DFT results

| crystal | method | remark | inverse areal capacitance of the interface with ions free to relax [m²/F] | relaxed-ion interfacial contribution to the equivalent oxide thickness [Å] |
|---|---|---|---|---|
| ZrO₂(101) (P4₂/nmc)/HfS₂ monolayer interface | r2SCAN+rVV10 | it rests on a soft mode; an idealized interface; this method failed its lab check | 5.2 | 1.8 |
| C2/m Al2O3(100) on Fm-3m Pt(100) | r2SCAN+rVV10 | an idealized interface; this method failed its lab check | -2.2 | -0.8 |
| Cm ScAl3N4(010) on monolayer WS2 | r2SCAN+rVV10 | an idealized interface; this method failed its lab check | 5.0 | 1.7 |
| AlN(101̄0) (P6₃mc)/Mo(110) (Im3̄m) interface | r2SCAN+rVV10 | an idealized interface; this method failed its lab check | -1.2 | -0.4 |
| MgF₂(110) (P4₂/mnm)/Au(100) (Fm3̄m) interface | r2SCAN+rVV10 | an idealized interface; this method failed its lab check | 0.6 | 0.2 |
| YAlO₃(100) (Pnma)/RuAl(110) (Pm3̄m) interface | r2SCAN+rVV10 | an idealized interface; this method failed its lab check | -0.5 | -0.2 |
| P42/mnm MgF2(110) on Fm-3m NbN(100) | r2SCAN+rVV10 | an idealized interface; this method failed its lab check | -3.9 | -1.3 |
| LaAlO₃(011̄2) (R3̄c)/Ta(100) (Im3̄m) interface | r2SCAN+rVV10 | an idealized interface; this method failed its lab check | 0.9 | 0.3 |
| CaZrO₃(010) (Pnma)/WC(101̄0) (P6̄m2) interface | r2SCAN+rVV10 | it rests on a soft mode; an idealized interface; this method failed its lab check | 1.4 | 0.5 |
| La₂Hf₂O₇(110) (Fd3̄m)/Mo(110) (Im3̄m) interface | r2SCAN+rVV10 | an idealized interface; this method failed its lab check | 1.0 | 0.3 |
| Aea2 Si2CN4(100) on Im-3m Nb(100) | r2SCAN+rVV10 | an idealized interface; this method failed its lab check | -1.8 | -0.6 |
| La₂Zr₂O₇(110) (Fd3̄m)/Ti(0001) (P6₃/mmc) interface | r2SCAN+rVV10 | an idealized interface; this method failed its lab check | -0.8 | -0.3 |
| Pm-3m LaAlO3(110), distorted by relaxation, on Fm-3m Pt(110) | r2SCAN+rVV10 | an idealized interface; this method failed its lab check | 0.1 | 0.0 |
| SiO₂(100) (P4₁2₁2)/FeCo(110) (Pm3̄m) interface | r2SCAN+rVV10 | an idealized interface; this method failed its lab check | -1.7 | -0.6 |
| SiC₂N₄(111) (Pn3̄m) (distorted by relaxation)/Co(101̄0) (P6₃/mmc) interface | r2SCAN+rVV10 | an idealized interface; this method failed its lab check | -1.7 | -0.6 |
| LaYO₃(100) (Pnma)/Ni(110) (Fm3̄m) interface | r2SCAN+rVV10 | an idealized interface; this method failed its lab check | 0.3 | 0.1 |
| La₂O₃(0001) (P3̄m1)/Ta(111) (Im3̄m) interface | r2SCAN+rVV10 | an idealized interface; this method failed its lab check | -0.4 | -0.1 |
| P42/nmc ZrO2(001), distorted by relaxation, on Fm-3m TaN(100) | r2SCAN+rVV10 | an idealized interface; this method failed its lab check | 0.1 | 0.1 |
| ZrO₂(110) (Pca2₁)/Pt(111) (Fm3̄m) interface | r2SCAN+rVV10 | an idealized interface; this method failed its lab check | 0.5 | 0.2 |
| YOF(011̄2) (R3̄m)/Fe(110) (Im3̄m) interface | r2SCAN+rVV10 | an idealized interface; this method failed its lab check | -1.7 | -0.6 |
| ZrO₂(110) (P2₁/c)/TiN(100) (Fm3̄m) interface | r2SCAN+rVV10 | an idealized interface; this method failed its lab check | 0.0 | 0.0 |
| P21 HfZrO4(001) on Fm-3m TaN(100) | r2SCAN+rVV10 | carriers leaked into the film; an idealized interface; this method failed its lab check | -0.3 | -0.1 |
| BeO(112̄0) (P6₃mc)/Fe(100) (Im3̄m) interface | r2SCAN+rVV10 | an idealized interface; this method failed its lab check | -0.8 | -0.3 |
| CaZrO₃(001) (Pnma)/NiAl(110) (Pm3̄m) interface | r2SCAN+rVV10 | an idealized interface; this method failed its lab check | 0.3 | 0.1 |
| TeO₂(101) (P4₁2₁2)/Nb(100) (Im3̄m) interface | r2SCAN+rVV10 | an idealized interface; this method failed its lab check | 1.2 | 0.4 |
| SiO₂(001) (P4₁2₁2)/ZrN(100) (Fm3̄m) interface | r2SCAN+rVV10 | an idealized interface; this method failed its lab check | 1.0 | 0.4 |
| LaScO₃(100) (Pnma)/WSe₂ monolayer interface | r2SCAN+rVV10 | an idealized interface; this method failed its lab check | 4.0 | 1.4 |
| LaOF(001) (P4/nmm)/Ti(101̄0) (P6₃/mmc) interface | r2SCAN+rVV10 | an idealized interface; this method failed its lab check | -0.1 | 0.0 |
| SrF₂(111) (Fm3̄m)/SnS₂ monolayer interface | r2SCAN+rVV10 | an idealized interface; this method failed its lab check | 6.2 | 2.1 |
| BaF₂(111) (Fm3̄m)/WS₂ monolayer interface | r2SCAN+rVV10 | an idealized interface; this method failed its lab check | 6.5 | 2.2 |
| ZrO₂(100) (Pca2₁)/Nb(100) (Im3̄m) interface | r2SCAN+rVV10 | an idealized interface; this method failed its lab check | -0.3 | -0.1 |
| Pnma YScO3(001) on Fm-3m Au(110) | r2SCAN+rVV10 | an idealized interface; this method failed its lab check | 0.2 | 0.1 |